First-principles data

When AgIn4AlTe8 (P-42m) is calculated with r2SCAN+rVV10, the rms displacement at 298 K (Ag, c) is 0.181 Å, the rms displacement at 298 K (Ag, perpendicular to c) is 0.182 Å, the rms displacement at 298 K (In, c) is 0.136 Å, the rms displacement at 298 K (In, perpendicular to c) is 0.128 Å, the rms displacement at 298 K (Al, c) is 0.119 Å and the rms displacement at 298 K (Al, perpendicular to c) is 0.131 Å.